First-principles data

Formula	Space group	Method	Remark	Excess enthalpy over a mechanical mixture of Immm Rb₂PdSe₂ and Immm Cs₂PdSe₂ [meV per atom]
ordered Cs₀.₅Rb₁.₅PdSe₂	Cm	vdW-DF-cx	doubtful: it includes the strain energy of another functional's geometry	3.954